{"formula": "NiAsO3", "sg": "P-1, #2", "xc": "r2SCAN+U", "magnetic moment [μB per atom]": 0.00}
{"formula": "InGa3Te4", "sg": "P6_3mc, #186", "xc": "DFT-r2SCAN", "formation energy [eV per atom]": -0.44}